Computed values

MgPtTe (F-43m, no. 216) / r2SCAN+rVV10 / density 9.08 g/cm³ / energy above competing phases 77 meV/atom / cohesive energy 4.19 eV/atom / states at Fermi level 0.13 per eV per atom
Ba₂CeRuO₆ (Fm-3m, no. 225) / r2SCAN / net moment 0.00 μB per atom
Pt₃AlSi₅ (Imm2, no. 44) / r2SCAN / density 8.68 g/cm³ / energy above competing phases -13 meV/atom / cohesive energy 5.47 eV/atom / states at Fermi level 0.14 per eV per atom
AlAsO₄ (110) (P2/c, no. 13) / r2SCAN+rVV10 / surface energy 1.55 J/m²
antiperovskite Ti₃AlN / r2SCAN / density 4.41 g/cm³ / energy above competing phases 54 meV/atom / cohesive energy 5.52 eV/atom / states at Fermi level 0.78 per eV per atom
Cu₂Mg₂(SO₄)₃ (Pbcn, no. 60) / HSE06 / computed band gap 4.29 eV
Ta3PdGa2C (Fd-3m) / r2SCAN / energy of formation -0.61 eV per atom
AgTeO₃ (P2₁/m, no. 11) / r2SCAN / energy of formation -0.80 eV per atom